Computed values

| Compound | System | Functional | Kinetic energy of the SiCl along the normal (at 9.86 fs) [eV] | Kinetic energy of the SiCl along the normal (at 20.52 fs) [eV] | Kinetic energy of the SiCl along the normal (at 34.27 fs) [eV] | Kinetic energy of the SiCl along the normal (at 49.62 fs) [eV] | Kinetic energy of the SiCl along the normal (at 69.42 fs) [eV] | Kinetic energy of the SiCl along the normal (at 93.62 fs) [eV] |
|---|---|---|---|---|---|---|---|---|
| silicon (100) (clean p(2×2) asymmetric-dimer starting surface, HCl uptake 0.8 nm⁻²) | recoil ejection of SiCl from the surface, kick along the outward normal to the group SiCl as a whole, which has 3 Si-Si bonds to the surface and whose Si lies 1.94 Å below the highest atom, 1.18 nm² cell at 0 K, one trajectory after a recoil of 9.184 eV | r2SCAN molecular dynamics | 8.24 | 6.19 | 3.89 | 2.72 | 1.72 | 0.96 |